Simulation summary

Calculations on Sc₂HfAu₆ in I4/mmm with GGA-PBEsol yield a magnetic moment of 0.0 μB per atom.
With r2SCAN+U, we obtain for MgNi₂O₄ in I4₁/amd a shear modulus of 64 GPa and a Young's modulus of 171 GPa.